Calculated properties

- Na2SrPuS4 in P2/m: DFT-r2SCAN Pu magnetic moment 4.05 Bohr magnetons
- Ba5Tm8Zn4O21 in I4/m: DFT-HSE06 (remark: 4f levels left out) theoretical band-gap energy 5.0 eV